Calculated properties

[HSE06] w-aluminum nitride, Zn_Al-Zn_Al pair, charge 0, spin 1, about Cs symmetry, nucleus: N with 2 Al at 1.86 to 1.87 Å and 2 Zn at 1.98 to 2.20 Å, with the most spin (remark: sensitive to the k-mesh): isotropic ¹⁴N hfcc = 9.61 MHz, nitrogen-14 anisotropic hyperfine parameter (A∥ − a)/2 = 15.4 MHz, ¹⁴N nuclear quadrupole coupling constant = 5.61 MHz, η = 0.15, spin-up minus spin-down electron count in the atom's Voronoi cell = 0.671 electrons, atomic s spin population ρs (PAW sphere) = 0.016 electrons
[r2SCAN] polar orthorhombic Hf0.5Zr0.5O2 (space group 29) with cation-site Ba at 3.12% and compensating O vacancies on 1.56% of the O sublattice, film orientation (001), biaxial strain 0%, one Zr16Hf15BaO63 SQS, switching path: uniform, via Pbcm, oxygen through the cation planes (remark: the same calculation in r2SCAN+rVV10 missed its lab check; real films switch at far lower fields): theoretical intrinsic coercivity from the steepest slope of the polarization-reversal path, forward = 18.2 MV/cm, intrinsic Ec from the steepest slope of the path (backward) = 17.1 MV/cm
[LAK on r2SCAN geometries] amorphous In-Ga oxide (In:Ga = 1:5), Ga atom (bonded to 4 O; 2.84 Å from the defect) at an O vacancy holding one H (charge -1; as H on metal; the missing O was bonded to 1 In and 2 Ga; nearest metals Ga at 1.3 Å, Ga at 1.8 Å, In at 2.4 Å, Ga at 3.1 Å and Ga at 3.6 Å) (remark: such values missed their lab check; a learned potential made the glass; the structure isn't a minimum in HSE06; it may ionize in a larger cell; metals trap two of the electrons, and in HSE06 such forms are almost never as stable as charge +1): NQCC C_Q for Ga-71 = 18.7 MHz
[RPBE//r2SCAN+rVV10] HF-treated TiO2 anatase (001) (bare before treatment, 3.1 HF/nm² adsorbed), reaction HF(g) → HF(surface, split or whole), in-plane supercell area: 1.28 nm2 (remark: not checked against measurements; a rebuilt layer, which a real surface needn't reach; the starting surface has a lower form): mean energy of reaction for building up this coverage from zero = -1.69 eV, ΔEr averaged over the coverage interval starting at 1.6 nm⁻² and ending at this coverage = -1.25 eV
[rev-vdW-DF2] Si-terminated HfSi(210) (lattice constants b < c < a) with adsorbed SiCl3N(CH3)2 (remark: this method missed its lab check): Ead (negative = bound) = -0.93 eV, formation energy referenced to gas-phase CH4, NH3, SiH4, HCl and H2 = -2.01 eV
[rev-vdW-DF2] the reaction cyclo[CCCHCHCCHCHCH]* → CHCHCCCHCHCCH* on Rh(100): length of the breaking C-C bond at the TS = 1.91 Å, transition-state imaginary-mode wavenumber with immobile slab atoms, sign dropped = 550 cm⁻¹, q_ads(TS), net Bader charge = -0.72 e, ZPE difference between transition state and initial state = -0.12 eV
[RPBE + transition-state theory with a kT/h prefactor] a Si dangling bond (backed by three C) near the interface of SiO2 on the polar faces of 4H-SiC, 0.8 Å into the 4H-SiC from interface 1, the Si face, (0001), of 4H-SiC against SiO2, total charge 0, reaction: Si-F + H2O → Si-OH + HF (remark: one path at one site in one model; not checked against measurements): log10 of the ZPE-corrected forward rate constant in s⁻¹ at 125 °C = -18.5, log10 of the ZPE-corrected forward rate constant in s⁻¹ at 400 °C = -5.4, log10 of the backward rate constant in s⁻¹, including ZPE correction, at 125 °C = -14.5, log10 of the backward rate constant in s⁻¹, including ZPE correction, at 400 °C = -3.1
[r2SCAN] hexagonal molybdenum phosphide in P-6m2, no. 187, freestanding (11-20) thin film (t = 1.13 nm), slab of 7 atomic layers, ordered Cl adlayer (5.6 atoms/nm²) on the top surface (remark: magnetic here, unlike the bulk, perhaps spuriously; functionals differ widely on its moments): maximum atomic magnetic moment = 1.41 μ_B, algebraically smallest magnetic moment on any atom (largest moment defined as positive) = -0.03 μ_B, Σμ_i over all atoms in the 15-atom cell = 1.94 μ_B